Simulation summary

[HSE06-D3(BJ)//r2SCAN+rVV10] bare GaAs(110) surface, reaction As(CH3)3(g) → As(CH3)2* + CH3* (dissociative adsorption; As(CH3)2 goes to the As atom and CH3 to the Ga atom) at two bonded surface atoms (bare Ga and bare As), 1.35 nm² cell (remark: r2SCAN+rVV10 missed its lab check on barriers; a higher saddle may lie on the way; a lower path may exist): activation barrier (from the adsorbed state) = 2.72 eV, transition-state energy (relative to the separated reactants) = 1.31 eV, reverse barrier = 2.61 eV